First-principles data

With r2SCAN+rVV10, we obtain for ZnTa2O6 (Imm2) a calculated energy band gap of 3.42 eV. As measured, ZnTa2O6 (Pbcn) has a band gap of 4.36 eV.
With HSE, we obtain for a (010) slab of HfIn₂SiO₇ (Cm, No. 8) (4.4 Å film) a calculated energy band gap of 3.68 eV.
Calculations on pyrochlore Sc₂Si₂O₇ (Fd3̄m, No. 227) with HSE yield a calculated energy band gap of 5.67 eV.
With HSE, we obtain for the (010) surface of WTi2VC4 (C2/m) (4.5 Å film) a calculated energy band gap of 0.00 eV.
Calculations on Sc₃Y₃C₂ (C2, No. 5) with HSE yield a calculated energy band gap of 0.00 eV.
With HSEsol, we obtain for Ni7PtSi4 (I-42m) a calculated energy band gap of 0.00 eV.
With r2SCAN+D3(BJ)-ATM, we obtain for a (010) slab of BeMgSe₂ (Cm, No. 8) (3.8 Å film) a calculated energy band gap of 3.93 eV.
Calculations on a (010) slab of ordered LaP₀.₂As₀.₈ (Immm, No. 71) (9.1 Å film) with HISS yield a calculated energy band gap of 0.35 eV.
Calculations on a (100) slab of AlGa₄N₃P₂ (C2, No. 5) (3.8 Å film) with HISS yield a calculated energy band gap of 0.46 eV.
With HSE, we obtain for AgPt₂B (R3m, No. 160) a calculated energy band gap of 0.00 eV.
With HISS, we obtain for NaFeF3 (Pnma) a calculated energy band gap of 4.77 eV.
Calculations on a sheet of Ni5GaSe2 (I4/mmm) (2 layers) with HSE yield a calculated energy band gap of 0.00 eV.